Simulation summary

MnNiPtAl in F-43m, no. 216 by r2SCAN → interband ε_2 at 0.5 eV 30, interband ε_2 at 0.75 eV 15, interband ε_2 at 1 eV 7.6, interband ε_2 at 1.25 eV 6.4, interband ε_2 at 1.5 eV 6.7, interband ε_2 at 2 eV 9.6
La2Pd3Zn4Al in P-4m2, no. 115 by r2SCAN → interband ε_2 at 0.5 eV 101, interband ε_2 at 0.75 eV 56, interband ε_2 at 1 eV 38, interband ε_2 at 1.25 eV 32, interband ε_2 at 1.5 eV 19, interband ε_2 at 2 eV 12
Au2AgSn in Fm-3m, no. 225 by r2SCAN → interband ε_2 at 3 eV 11, interband ε_2 at 5 eV 4.4
Hf5Sn3Ge in P63/mcm by r2SCAN → interband ε_2 at 0.5 eV 37, interband ε_2 at 0.75 eV 27, interband ε_2 at 1 eV 24, interband ε_2 at 1.25 eV 22, interband ε_2 at 1.5 eV 19, interband ε_2 at 2 eV 21